rhombohedral Ba₄RhAg₃ (space group No. 166) was studied in DFT-r2SCAN, where its density of states within about 0.2 eV of the Fermi level equals 0.569 states/eV per atom, its shear modulus (Hill average) equals 9.99 GPa, its Young's modulus (Hill average) equals 26.93 GPa, its elastic constant C11 equals 39.97 GPa, its elastic constant C12 equals 25.84 GPa and its elastic constant C13 equals 20.98 GPa.
Within DFT-r2SCAN, Mn3Fe2Ni2 (space group Imm2) is found to have a magnetic moment of 2.3 μB per atom.
Within DFT-PBEsol, rhombohedral H₄PbNCl₃ (space group No. 146) is found to have a formation energy of -0.9 eV per atom.
hexagonal HfNi₆Ge₆ (space group No. 191) (+1.5% equibiaxial strain in (0001)) was studied in HSE12s+SOC, where its density of states within about 0.4 eV of the Fermi level equals 0.405 states/eV per atom.
Within MACE-MPA-0 (machine-learned potential), MgAl2P2 (space group P63/mmc) is found to have an elastic constant C44 of 26.80 GPa, a Poisson's ratio (Hill average) of 0.298, a longitudinal speed of sound in a polycrystal of 7.131 km/s, a transverse speed of sound in a polycrystal of 3.827 km/s and an elastic Debye temperature of 470.1 K.
tetragonal Mg₂CuFeO₃Se (space group No. 129) was studied in DFT-HSE06, where its magnetic moment equals 0.6 μB per atom.
Within DFT-HSE06, Mg2Pt4B (space group Cmmm) (-3% biaxial strain in the (001) plane) is found to have a theoretical band gap of 0.0 eV.
Within DFT-HSE06, monoclinic LuTaSe₄ (space group No. 13) (external pressure of 1 GPa) is found to have a lattice constant a of 6.441 Å, a lattice constant b of 6.896 Å, a lattice constant c of 6.697 Å, a density of 7.713 g/cm³, a mean distance to the nearest neighbour of 2.551 Å and a shortest distance from Ta to its first shell of neighbours of 2.423 Å.
Within PBEsol+DMFT, tetragonal CoNi₂Hg (space group No. 123) is found to have a largest lasting moment of a d shell in the paramagnet of 1.540 μB and a largest instantaneous moment of a d shell of 1.828 μB.
rhombohedral WCl₆ (space group No. 148) (external pressure of 4.5 GPa) was studied in HSE06+D3, where its theoretical band gap equals 2.3 eV.
Within MACE-MPA-0 (machine-learned potential), rhombohedral USn (space group No. 166) (+1.6% uniaxial deformation along [0001]) is found to have a volume of 24 Å³ per atom.
Within DFT-r2SCAN, monoclinic IrSi₂ (space group No. 12) (lattice fixed to that of IrGe₂) is found to have a density of states within about 0.2 eV of the Fermi level of 0.325 states/eV per atom.
orthorhombic Zr₃Sc₃Rh₄In₆ (space group No. 38) was studied in DFT-r2SCAN, where its volume equals 20 Å³ per atom.
MoCl3 (space group Pm-3m) was studied in BEEF-vdW (remark: doubtful: a missing or small moment may come from starting with too little spin, or none), where its density of states within about 0.2 eV of the Fermi level equals 1.383 states/eV per atom and its mean Fermi velocity equals 3.272 10⁵ m/s.
Within DFT-PBEsol, FeCu2Ga (space group P4/mmm) (on the lattice of FeNi2Ga) is found to have a magnetic moment of 0.4 μB per atom.
Within DFT-r2SCAN, monoclinic ZnTiGeO₅ (space group No. 15) (remark: doubtful) is found to have a hole mass (harmonic mean over directions) of 2.387 m_e.
Within DFT-r2SCAN, tetragonal Sr₄Cd₅La (space group No. 123) is found to have a density of states within about 0.2 eV of the Fermi level of 0.770 states/eV per atom.
Within MACE-MPA-0 (machine-learned potential), tetragonal Ba₂CuInO₃S (space group No. 129) (remark: without LO-TO splitting) is found to have a highest zone-center phonon of 530 cm⁻¹.
triclinic NaC₉H₇O₇ (space group No. 2) was studied in DFT-PBEsol (remark: doubtful), where its hole mass (harmonic mean over directions) equals 2.529 m_e.
Within vdW-DF2, monoclinic Sn₃Se₄Te₂ (space group No. 8) (external pressure of 4.5 GPa) is found to have a density of states within about 0.2 eV of the Fermi level of 0.415 states/eV per atom.
Within r²SCAN+D3(BJ), 3R-NbS₂ is found to have an elastic constant C13 of 7.69 GPa, an elastic constant C33 of 51.56 GPa, an elastic constant C44 of 10.66 GPa and a Poisson's ratio (Hill average) of 0.270.
Within DFT-PBEsol, trigonal PtCu₃Al₆ (space group No. 156) (+1.2% equibiaxial strain in (0001)) is found to have a density of states within about 0.2 eV of the Fermi level of 0.287 states/eV per atom, an energy relative to the unstrained cell of 3.423 meV/atom and a mean in-plane stress, positive in tension of 2.915 GPa.
Within r²SCANh, trigonal TiSn₃SSe₇ (space group No. 156) is found to have a theoretical smallest direct gap of 0.966 eV.
Within B1WC, trigonal Ba₃SrGe₂O₆ (space group No. 164) (+1% equibiaxial strain in (10-10)) is found to have a theoretical smallest direct gap of 3.140 eV.